Simulation summary

## amorphous SiO₂ with 4.1 OH/nm², reaction [C5H9O2]* + HfCp(NMe2)3 → NMe2* + [C5H9O2]Hf(C5H5)(NMe2)2 (HfCp(NMe2)3 = (cyclopentadienyl)tris(dimethylamido)hafnium) at a full inhibitor layer of pivalic acid (bound by tBuCOOH + OH* → C5H9O2* + H2O; 2.8 per nm²), in-plane cell area 1.45 nm²
HSE06-D3(BJ)//r2SCAN+rVV10 results
remark: not checked against measurements; a spectator ligand has slipped on or left its metal; one patch of a glass that a learned potential made; the slab has a lower form
ETS relative to the separated reactants: 1.65 eV
activation barrier relative to the adsorbed state: 2.59 eV